Calculated properties

HZO (space group Pc), N<sub>i</sub>, spin state with total moment 0 μB for defect charge +1 and 1 μB for defect charge 0 | DD-r2SCAN (remark: a lower electronic state was found; one vibration describes it poorly; from an extrapolated curve; such barriers missed their lab check, and real ones can be far lower) | classical activation energy for electron capture at charge +1, from the CC diagram 0.01 eV
gallium nitride, Sc<sub>Ga</sub>-N<sub>i</sub> associate, spin state with total moment 2 μB for defect charge +1 and 1 μB for defect charge 0 | DD-r2SCAN (remark: from an extrapolated curve; such barriers missed their lab check, and real ones can be far lower) | classical activation energy for electron capture at charge +1, from the CC diagram 0.09 eV
rutile (titanium dioxide), V<sub>Ti</sub>, spin state with total moment 2 μB for defect charge 0 and 1 μB for defect charge -1 | DD-r2SCAN (remark: one charge is never the lowest (negative U); one vibration describes it poorly; depends on the cell's size; the host also self-traps holes; from an extrapolated curve; such barriers missed their lab check, and real ones can be far lower) | hole capture barrier E<sub>b</sub> (classical, CCD, initial charge state q = -1) 0.00 eV | non-radiative hole-capture barrier by Marcus theory, starting from charge state -1 0.00 eV
bixbyite In2O3 (space group Ia-3), Co on In's site, on the In site with 6 O neighbours at a mean 2.18 Å, net spin 3 μB at charge +1 and 4 μB at charge 0, in a metastable form at charge +1 | DD-r2SCAN (remark: the host also self-traps holes; from an extrapolated curve; such barriers missed their lab check, and real ones can be far lower) | hole capture barrier E<sub>b</sub> (classical, CCD, initial charge state q = 0) 0.00 eV
monoclinic hafnium oxide, In<sub>Hf</sub>-Nb<sub>Hf</sub> associate, spin state with total moment 0 μB for defect charge 0 and 1 μB for defect charge -1 | r2SCAN (remark: from an extrapolated curve; such barriers missed their lab check, and real ones can be far lower) | classical activation energy for electron capture at charge 0, from the CC diagram 0.05 eV
A-type lanthanum oxide, vanadium dopant on a lanthanum site, spin state with total moment 2 μB for defect charge 0 and 3 μB for defect charge -1 | HSE06 (remark: one vibration describes it poorly; from an extrapolated curve; such barriers missed their lab check, and real ones can be far lower) | classical activation energy for electron capture at charge 0, from the CC diagram 0.09 eV | Marcus activation energy for electron capture by the defect in charge state 0 0.10 eV
β-gallium oxide, H<sub>i</sub>-O<sub>i</sub> associate, spin state with total moment 0 μB for defect charge +1 and 1 μB for defect charge 0 | r2SCAN (remark: a lower electronic state was found; one charge is never the lowest (negative U); one vibration describes it poorly; from an extrapolated curve; such barriers missed their lab check, and real ones can be far lower) | classical activation energy for electron capture at charge +1, from the CC diagram 0.74 eV
corundum (alumina), Ta<sub>i</sub>, spin state with total moment 1 μB for defect charge +2 and 2 μB for defect charge +1 | HISS (remark: one charge is never the lowest (negative U); such barriers missed their lab check, and real ones can be far lower) | classical activation energy for electron capture at charge +2, from the CC diagram 1.23 eV | Marcus activation energy for electron capture by the defect in charge state +2 1.16 eV
silicon, C<sub>Si</sub>-Cr<sub>i</sub> associate, total magnetic moment 5 μB for q = +1 and 4 μB for q = 0, metastable configuration at q = 0 | r2SCAN (remark: the pair isn't bound at some charges; from an extrapolated curve; such barriers missed their lab check, and real ones can be far lower) | classical activation energy for electron capture at charge +1, from the CC diagram 0.05 eV
InGaZnO4 (space group P2/m), Sn on Ga's site next to a vacancy of In, with its cations ordered, on the In site with 6 O neighbours at a mean 2.19 Å, net spin 2 μB at charge 0 and 1 μB at charge -1 | HISS (remark: one charge is never the lowest (negative U); the same atoms are lower as another defect; from an extrapolated curve; such barriers missed their lab check, and real ones can be far lower) | classical activation energy for electron capture at charge 0, from the CC diagram 0.20 eV | hole capture barrier E<sub>b</sub> (classical, CCD, initial charge state q = -1) 0.03 eV
4H-silicon carbide (space group P6<sub>3</sub>mc), Be<sub>Si</sub>-Mg<sub>Si</sub> associate, Si_k–Si_k site pair, M(q = -2) = 0 μ_B, M(q = -3) = 1 μ_B, with the q = -3 state metastable | DD-r2SCAN (remark: the spin is unsure; the pair isn't bound at some charges; such barriers missed their lab check, and real ones can be far lower) | classical activation energy for electron capture at charge -2, from the CC diagram 1.76 eV | Marcus activation energy for electron capture by the defect in charge state -2 1.15 eV | non-radiative hole-capture barrier by Marcus theory, starting from charge state -3 0.85 eV